## V5O12 [P1], neutral Li interstitial, 34-atom cell
PBEsol+DMFT results
largest lasting moment of a d shell in the paramagnet: 0.972 μB
largest instantaneous moment of a d shell: 1.641 μB

## TaHfCN [P3m1]
r2SCAN+D3(BJ) results
volume: 11.3 Å³ per atom

## In₃AgAu₁₂ [Amm2], neutral In_Au (site 2 of 6), calculated in a cell of 32 atoms
GGA-PBEsol results
density of states within about 0.4 eV of the Fermi level: 0.302 states/eV per atom

## ZnRb₂GeSe₄ [I-42m]
r²SCAN results
lattice constant a: 8.294 Å
lattice constant c: 6.623 Å

## Al₃Ta₅ [Fmmm], Sc_Ta (14-fold site), 1-in-20 replacement
HSE03 results
density of states within about 0.4 eV of the Fermi level: 0.417 states/eV per atom

## AuCs₅Br₄ [I4/mmm], (001) facet, film thickness 18.0 Å
HSE12 results
calculated band gap: 3.46 eV

## CuPd₈ [I4/mmm], (110) facet, film thickness 17.3 Å
GGA-PBEsol results
surface energy: 1.89 J/m²

## FeCrTl₂F₆ [I4/mmm]
r2SCANh results
calculated widest gap near the Fermi level: 2.105 eV
calculated gap between filled and empty levels: 2.105 eV
largest spin moment on one atom: 3.769 μB

## AgCuAu2Sn2 [Immm], (001) surface, 6.8 Å film
rev-vdW-DF2 results
calculated band gap: 0.00 eV

## Pd₂B [Pnnm], (110) facet, film thickness 13.8 Å
MGGAC results
work function: 4.32 eV

## Zn₄PtLa₅ [P4/mmm], (101) facet, film thickness 14.5 Å
r²SCAN results
mean distance to the nearest neighbour: 2.996 Å
distance between the film's outermost nuclei: 13.81 Å
shortest distance between two atoms: 2.686 Å

## NaCl-type USb, (110) facet, film thickness 8.6 Å
GGA-PBEsol results
surface energy: 1.34 J/m²

## Ga₅Sc₄Ca [P4/mmm], (110) facet, film thickness 7.1 Å
r2SCAN-L results
work function: 3.78 eV

## Cu₂Sr₃O₅ [Immm], (010) facet, film thickness 5.9 Å
vdW-DF-cx results
electron affinity: 3.05 eV

## Mg2ZnGa9 [P4/mmm], Sn substituting for Mg, 1 in 4
GGA-PBEsol results
lattice constant c: 12.41 Å
mean distance from the doped site to its 12 nearest neighbours: 3.063 Å
change in volume per atom: 2.817 %

## Co₉B₂Ge₄ [I-42m], neutral Hᵢ, relative to the pure elements, supercell of 30 atoms
r²SCAN results
formation energy: 0.14 eV

## TiWTa₂C₄, (100) surface slab, ~9 Å thick, outermost Ti replaced by Zr
r²SCAN results
density of states within about 0.2 eV of the Fermi level: 0.401 states/eV per atom

## NbZr₂Hf₂S₁₀ [P3m1], I_S (site 4 of 10), 1-in-30 replacement
r2SCAN+D3(BJ) results
density of states within about 0.4 eV of the Fermi level: 0.280 states/eV per atom

## Rh₄MgSr [F-43m]
HSE06 results
density of states within about 0.4 eV of the Fermi level: 0.624 states/eV per atom

## Al₃Ga₃N₄As₂ [P3m1], neutral v_As (next to 3 Al and 1 Ga), calculated in a cell of 36 atoms
HSE06 results
density of states within about 0.4 eV of the Fermi level: 0.088 states/eV per atom

## Zr2Ti3Ge4 [P21/c], (010) surface, 3.4 Å film
r²SCAN results
calculated band gap: 0.00 eV

## Co3Pd2Ni5 [Cm], neutral Co-on-Pd antisite (next to 5 Co, 3 Ni and 5 Pd), 30-atom cell, from the pure elements
HSE06 results
remark: doubtful: it includes the strain energy of another functional's geometry
formation energy: -0.77 eV

## BiZrY [P4/nmm], (100) facet, film thickness 8.6 Å
r²SCAN results
density of states within about 0.2 eV of the Fermi level: 0.938 states/eV per atom

## GaIn₄ScN₆ [P3], Pb_In (site 1 of 2), 1-in-12 replacement
r²SCAN results
lattice constant a: 6.052 Å
lattice constant c: 5.604 Å
mean distance from the doped site to its 4 nearest neighbours: 2.234 Å
change in volume per atom: 1.333 %

## InNi₈Sc₃ [R3m], neutral v_Ni (site 1 of 4), relative to the pure elements, supercell of 36 atoms
PET-OMat-S (machine-learned potential) results
formation energy: 1.50 eV

## BaMgCu2 [P63/mmc], (11-20) surface, 9.0 Å film
HSE06 results
work function: 2.81 eV

## Rh₉WSc₂ [P4/mmm], Cd_Sc, 1-in-8 replacement
r²SCAN results
lattice constant a: 3.870 Å
lattice constant c: 11.68 Å
mean distance from the doped site to its 12 nearest neighbours: 2.767 Å
change in volume per atom: 0.114 %

## Cd4SnS4Se [R3m], neutral Cd vacancy (site 1 of 4), 30-atom cell
r2SCAN+SOC results
density of states within about 0.4 eV of the Fermi level: 0.148 states/eV per atom

## PdBaSbO₆ [P312], (11-20) facet, film thickness 7.9 Å
BLYP results
remark: doubtful: it includes the strain energy of another functional's geometry
surface energy: 0.87 J/m²

## Cd₂MgSSe₂ [Cm], Te_Se (site 4 of 4), 1-in-12 replacement
r²SCAN results
lattice constant a: 15.66 Å
lattice constant b: 4.256 Å
lattice constant c: 10.11 Å
mean distance from the doped site to its 4 nearest neighbours: 2.769 Å
change in volume per atom: 1.280 %

## SnInI₃ [R-3]
GGA-PBEsol results
formation energy: -0.64 eV per atom

## YAg2Al [Fm-3m], Zn substituting for Ag, 1 in 32
r²SCAN results
remark: doubtful: the k-mesh, or the interpolation on it, may be too coarse
density of states within about 0.4 eV of the Fermi level: 0.417 states/eV per atom